First-principles data

With r²SCAN+rVV10, we obtain for polar orthorhombic ZrO2 (space group 29) with cation-site Ca at 3.12% and compensating O vacancies on 1.56% of the O sublattice (+3% biaxial strain relative to the polar phase's (111) plane, lowest-energy orientation for this phase, one Zr31CaO63 SQS cell) (remark: not checked against measurements) an energy relative to the polar Pca21 film of 0.0 meV per formula unit.
With DFT-PBEsol, we obtain for Ge2 La1 Rh1 (Cmcm) (crystal structure from r2SCAN, cell edges c, a, b in order of increasing length) a product ρλ of resistivity and mean free path (constant mean free path, along a) of 12.2 ×10⁻¹⁶ Ω m², a product ρλ of resistivity and mean free path (constant mean free path, along b) of 41.8 ×10⁻¹⁶ Ω m², a product ρλ of resistivity and mean free path (constant mean free path, along c) of 10.1 ×10⁻¹⁶ Ω m² and a product ρλ of resistivity and mean free path (constant mean free path, from the conductivity's mean over directions) of 14.6 ×10⁻¹⁶ Ω m².
With rev-vdW-DF2 + harmonic transition-state theory, we obtain for outward C diffusion at W(110) (1.8 C nm⁻², initial state: lowest-energy site 2.15–4.3 Å deep, final state: lowest-energy site ≤ 2.15 Å deep) a log10 of the rate constant in s⁻¹ (200 °C) of -5.1, a log10 of the rate constant in s⁻¹ (300 °C) of -1.9 and a log10 of the rate constant in s⁻¹ (400 °C) of 0.3.
With harmonic transition-state theory on RPBE//rev-vdW-DF2, we obtain for TaNF4* + H* → TaNF3* + HF* on the N-terminated ε-TaN(10-11) surface (remark: a lower path, on which other bonds change too, may exist; a much lower path may exist; a reactant or product has no intact minimum) a log10 of the forward rate constant in s⁻¹ (200 °C, per site at unit coverages) of -12.2, a log10 of the forward rate constant in s⁻¹ (300 °C, per site at unit coverages) of -7.7 and a log10 of the forward rate constant in s⁻¹ (400 °C, per site at unit coverages) of -4.6.
Calculations on the H_O defect, a single H in place of O, in a-InGaZnO4 (Ga–H–In bridge in charge state 0, Ga–H 1.73 Å, H–In 2.05 Å, min. H···O separation 2.45 Å) with DFT-r2SCAN (remark: a learned potential made the glass) yield a Bader charge of H of -0.52 e.
Calculations on the band of the bend of OH bonded to Hf (one mode per cell) at the reacting site after the step (O)2HfCl2* + H2O → (O)2HfCl(OH)* + HCl (earlier: HfCl4 binds at O-H and loses Cl as HCl, then the grafted group loses Cl as HCl to another O-H) on (-111) facet of monoclinic HfO2 hydroxylated to 2.3 terminal and 2.3 bridging OH sites per nm² (cell area 1.3 nm²) with r²SCAN+rVV10 (remark: such values missed their lab check in r2SCAN+rVV10; the product may have lower forms) yield a harmonic wavenumber of 691 cm-1 and a harmonic wavenumber with D in place of H of 502 cm-1.
Calculations on a Si dangling bond back-bonded to three Si atoms near the Si2N2O/Si(001) interface (1.0 Å into the Si from interface 2, total charge 0, reaction: Si-H + H2O → Si-OH + H2) with DFT-r2SCAN (remark: one path at one site in one model; the bonds that change differ from those named; not checked against measurements) yield an energy of the initial state relative to the neutral passivated site alone and H2O in the gas of 0.33 eV, an energy of the transition state relative to the neutral passivated site alone and H2O in the gas of 1.60 eV and an energy of the final state relative to the neutral passivated site alone and H2O in the gas of 0.37 eV.
With rev-vdW-DF2, we obtain for CH3CO(a) → CH3(a) + CO(a) on oxygen-precovered ruthenium (0001) at 13.8 O nm⁻² (surface cell area 1.02 nm²) (remark: not checked against measurements) a reaction energy (each species adsorbed separately) of 0.45 eV.